Computed values

| formula | case | functional | remark | result |
|---|---|---|---|---|
| clean (100)-oriented TiN surface | C6H6 adsorbed, 1.16 nm² periodic slab model | r²SCAN+rVV10 | not checked against measurements | adsorption energy of the intact molecule, negative when bound -0.78 eV |
| t-phase ZrO₂ (space group P42/nmc) with 6.25 cation% Al and 6.25 cation% Ta | epitaxially strained to the (001) plane of the polar phase at +2% biaxial strain, in its own lowest-energy orientation, single Zr₂₈Al₂Ta₂O₆₄ SQS | r²SCAN+rVV10 | the tetragonal cell is distorted, and is tetragonal only on average | mean Born charge of aluminum 3.27 e; mean Born charge of zirconium 5.31 e; mean Born charge of tantalum 6.16 e; mean Born charge of oxygen -2.62 e |
| Si-terminated bare CoSi₂(111) surface (outermost trilayer Si-Co-Si) | C atom (bonded to 2 H, N and C; one of 4 alike) of intact adsorbed Zr(NEtMe)4, θ = 0.91 nm⁻² | r²SCAN on r²SCAN+rVV10 geometries | - | net Bader charge of the carbon atom in the ground state 0.31 e; C Bader charge (core-hole state, incl. hole charge) -0.77 e; change in adsorbate Bader electron population from the ground state to the core-hole state (overestimates electron transfer) 0.51; peak-to-peak variation of the initial-state carbon 1s shift among like atoms 0.09 eV |
| the gas-phase reaction GaMe2(Me-amd) → GaMe(Me-amd) + Me | Me-amd: N,N'-dimethylacetamidinato | CCSD(T)//PBE0-D3(BJ) | not checked against measurements | bond dissociation enthalpy (BDE) at 298 K 327.0 kJ/mol |
| a 3-atom Sn cluster on bare GaN(10-10) | unreacted with the surface | rev-vdW-DF2 | the same calculation in r2SCAN+rVV10 missed its lab check | energy of the heaped or upright form less the flat-lying form 1.37 eV |
| Si(001)-(2×1):H surface (termination intact outside the sites involved) | band of the symmetric Si-H stretch of SiH3 bonded to Si (one mode per cell) at the reacting site after the step Si2H6(g) → Si2H5* + H* (at the two atoms of one dimer (bare Si and bare Si)), slab model with a cell area of 2.4 nm² | rev-vdW-DF2 | not checked against measurements; the product may have lower forms | surface-normal component of the infrared intensity per cell 0.3 km/mol |
| BBr* on Mo(110) | - | optB88-vdW//rev-vdW-DF2 | the same calculation in rev-vdW-DF2 missed its lab check | reaction energy to form it from the gases BH₃, HBr and H₂ -2.35 eV |
| the reaction TiCl4(g) + 52/9 [Al(CH3)2Cl]2(g) + 13/2 H2(g) → Al3Ti(s) + 13/9 Al(CH3)3(g) + 52/9 Al(CH3)Cl2(g) + 4/3 AlCl3(g) + 13 CH4(g) | - | RPBE//rev-vdW-DF2 | this method missed its lab check, putting depositions too far uphill | reaction energy (electronic) -3.41 eV; ΔG_rxn (200 °C, each gas at 1 bar) -8.07 eV; ΔG_rxn (300 °C, each gas at 1 bar) -9.16 eV; ΔG_rxn (400 °C, each gas at 1 bar) -10.20 eV |